Simulation summary

MACE-MPA-0+D3(BJ) (machine-learned potential) run on monoclinic GaAlIn2Lu2N6 (Pm) finished: E_form = -0.87 eV atom⁻¹
GGA-PBE run on Co3PdGeSi3 (R3), -1.2% uniaxial strain along [0001] finished: density of states within about 0.2 eV of the Fermi energy = 0.437 states/eV per atom, total energy per atom referenced to zero strain = 1.185 meV per atom, longitudinal stress in uniaxial tension (+) or compression (−) = -2.574 GPa
GGA-PBE run on monoclinic Mo2TiHfC4 (C2/m), -1% uniaxial strain along [010] finished: mean atomic volume = 10.8 Å³/atom
GGA-PBE run on monoclinic Ti6CN5 (C2/m), +2.25% biaxial strain in the (100) plane finished: density of states within about 0.4 eV of the Fermi energy = 0.387 states/eV per atom, total energy per atom referenced to zero strain = 16.25 meV per atom, average in-plane stress (σ_xx + σ_yy)/2 (tensile > 0) = 11.71 GPa
MACE-MPA-0 (machine-learned potential) run on monoclinic Hf2CaBaO6 (Pm) (remark: doubtful) finished: mean atomic volume = 14.5 Å³/atom
SevenNet-0 (machine-learned potential) run on cubic NbCsS3 (Pm-3m) finished: E_form = -0.87 eV atom⁻¹
GGA-PBEsol run on GeSi14C (P3m1) finished: E_form = 0.14 eV atom⁻¹
MACE-MPA-0 (machine-learned potential) run on cubic AlFe3H (Pm-3m), -2.4% uniaxial strain along [110] finished: total energy per atom referenced to zero strain = 4.742 meV per atom, longitudinal stress in uniaxial tension (+) or compression (−) = -6.690 GPa
GGA-PBEsol run on Ca3GeS (Imma), -4.5% uniaxial strain along [010] finished: total energy per atom referenced to zero strain = 9.829 meV per atom, longitudinal stress in uniaxial tension (+) or compression (−) = -2.671 GPa
GGA-PBEsol run on tetragonal Al2GaInN4 (P-42m) finished: hole effective mass (harmonic mean over directions) = 0.482 m_e
GGA-PBEsol run on tetragonal ZrSrO2Te (P4/mmm) finished: m_e* = 0.27 m_e
rev-vdW-DF2 run on cubic HgBr (Fm-3m) finished: calculated band gap = 0.00 eV